- hydroxylated (-111) surface of monoclinic HfO2 with 2.3 terminal OH/nm² and 2.3 bridging OH/nm², band of the rock of CH3 bonded to C (mixed with the twist of CH2 bonded to C and Ga; bend of OH bonded to Ga and Hf; 4 modes per cell) at the reacting site after the step O-H* + GaEt3 → O-GaEt2* + C2H6, in-plane cell area of 1.3 nm²: r2SCAN+rVV10 (remark: not checked against measurements; the product may have lower forms) IR intensity per cell from the dynamic dipole normal to the surface 31 km/mol
- β-Si3N4(0001) covered with NH2 (6.0 nm⁻²) and NH (6.0 nm⁻²), band of the wag of NH2 bonded to Hf and Si (the 3rd highest in wavenumber of 3 such; one mode per cell) at the reacting site before the step N-HfCl3* + N2H4 → N-HfCl2(NHNH2)* + HCl (earlier: HfCl4 binds at N-H and loses Cl as HCl), in-plane cell area of 1.5 nm²: GGA-PBEsol (remark: not checked against measurements; less sure, as it couples to atoms that were held) IR intensity per cell from the dynamic dipole normal to the surface 15 km/mol
- bare (111)-oriented Ir, band of the antisymmetric N-H stretch of NH2 bonded to two Ir (2 modes per cell) at the reacting site after the step N2H4 → NH2* + NH2* (N2H4 dissociates at its N-N bond), in-plane cell area of 1.0 nm²: rev-vdW-DF2 (remark: not checked against measurements; the product may have lower forms) IR intensity per cell from the dynamic dipole normal to the surface 0.0 km/mol
- OH-terminated amorphous SiO2 (4.1 OH nm⁻²), band of the antisymmetric Si-C stretch of CH3 bonded to Si (mixed with the skeletal bend at Si bonded to two C and two O; rock of CH3 bonded to Si; one mode per cell) at the reacting site after the step O-H* + SiMe3(OMe) → O-SiMe2(OMe)* + CH4, in-plane cell area of 1.5 nm²: GGA-PBEsol (remark: not checked against measurements; one small patch, and a learned potential made the glass; the product may have lower forms; rough, from few k-points) per-cell infrared absorption intensity summed over x and y in the surface plane 170 km/mol